Computed values

* SrCu (space group P6₃/mmc): DFT (r2SCAN) plasma energy in r2SCAN 3.95 eV, resistivity at 300 K of a square wire 8 nm wide in r2SCAN 26.0 μΩ cm, phonon-limited resistivity at 77 K by Ziman's formula in r2SCAN 2.35 μΩ cm, rise of the phonon-limited resistivity with temperature at 300 K in r2SCAN 0.35 % per K, Drude lifetime of the electrons at 300 K in r2SCAN 26.4 fs, ratio of the highest to the lowest resistivity by direction 1.05